r2SCAN meta-GGA gives the (121) surface of YAcO3 (space group Pnma) a surface energy of 1.1 J/m2.